We ran DD-PBE0 on HSE06 geometries on P on In's site next to P on In's site in zinc-blende InP in F-43m (charge +1, spin 1/2, about C1 symmetry) (remark: this charge is never the stable one) and found that its net spin on all the In atoms is 0.18 electrons and its net spin on all the P atoms is 0.82 electrons.
When Mo replacing In in bixbyite diindium trioxide (defect charge +1, spin quantum number 1, In lattice site coordinated to 6 O, ⟨d⟩ = 2.19 Å, point symmetry approx. C2) is calculated with DD-PBE0 on HSE06 geometries, the net spin on all the In atoms is 0.06 electrons, the net spin on all the Mo atoms is 1.62 electrons and the net spin on all the O atoms is 0.32 electrons.
We ran HSE06 hybrid DFT on In on Sn's site next to In on Sn's site in rutile SnO2 in P42/mnm (charge 0, spin 1, about Cs symmetry) and found that its net spin on all the In atoms is -0.01 electrons, its net spin on all the O atoms is 2.04 electrons and its net spin on all the Sn atoms is -0.02 electrons.